Crystal, Case, Method, Remark, BH [GPa], VRH shear modulus [GPa]
"polar orthorhombic (Pca2_1) Hf0.5Zr0.5O2, Gd on 3.12% of cation sites, Sc on 3.12% of cation sites, compensating O vacancies on 1.56% of O sites", "relaxed lattice parameters and positions (zero stress), one Hf15Zr15GdScO63 SQS, no configurational averaging", DFT-LDA, not checked against measurements, 227, 106
Sn-doped polar orthorhombic (Pca2_1) HfO2 with Sn on 3.12% of the cation sites and uncompensated vacancies on 1.56% of the O sites, "relaxed lattice parameters and positions (zero stress), one Hf31SnO63 SQS, no configurational averaging", r2SCAN+rVV10, not checked against measurements, 214, 114
monoclinic (P21/c) Hf0.5Zr0.5O2 with Ga on 9.38% of the cation sites and V on 9.38% of the cation sites, "stress-free, one quasi-random Hf13Zr13Ga3V3O64 cell", r2SCAN+rVV10, not checked against measurements, 195, 81
"Al-Nb co-doped m-Hf0.5Zr0.5O2 (P21/c), 12.5 cat% Al and 12.5 cat% Nb", "relaxed lattice parameters and positions (zero stress), one Hf12Zr12Al4Nb4O64 SQS, no configurational averaging", r2SCAN+rVV10, not checked against measurements, 200, 87